Simulation summary

Compound; Symmetry; System; Functional; Result
Cu3Sn; P63/mmc; -; LDA (VWN); density of states within about 0.2 eV of the Fermi level 0.255 states/eV per atom
molybdenum cobalt boride (MoCo2B4); -; thin (001)-oriented layer, ~12 Å thick, outermost Co replaced by Mn; PBEsol; "density of states within about 0.2 eV of the Fermi level 0.426 states/eV per atom; spin polarisation near the Fermi level 5.39 %; largest spin moment on one atom 0.957 μB"
NbScSiGe(010) surface; Pmc21; film 15.5 angstroms in thickness; PBEsol; density of states within about 0.2 eV of the Fermi level 0.578 states/eV per atom
MgW intermetallic; Cmmm; (100)-oriented surface, film 8.4 angstroms in thickness; LDA; density of states within about 0.2 eV of the Fermi level 0.829 states/eV per atom
NiCu5 intermetallic; C2/m; -; r2SCAN; density of states within about 0.2 eV of the Fermi level 0.380 states/eV per atom
TiCo intermetallic; Pm-3m; -; LDA; "density of states within about 0.2 eV of the Fermi level 1.314 states/eV per atom; mean Fermi velocity 3.308 10⁵ m/s; largest spin moment on one atom 0.209 μB"
PdAg3 intermetallic; -; thin (100)-oriented layer, ~10 Å thick, outermost Pd replaced by Mg; PBE; density of states within about 0.2 eV of the Fermi level 0.366 states/eV per atom
FeCoNi intermetallic; I4mm; -; WC; "density of states within about 0.2 eV of the Fermi level 1.077 states/eV per atom; mean Fermi velocity 2.715 10⁵ m/s; spin polarisation near the Fermi level -68.41 %; largest spin moment on one atom 2.560 μB"